- GaPtZr (space group P6̄2c, No. 190), Hf_Zr, sublattice concentration 1/12: r2SCAN a-axis lattice constant 7.152 Å, lattice parameter c 7.119 Å, ⟨d_NN⟩ (dopant site, 15-fold coordination) 3.111 Å, relative change in mean atomic volume -0.154 %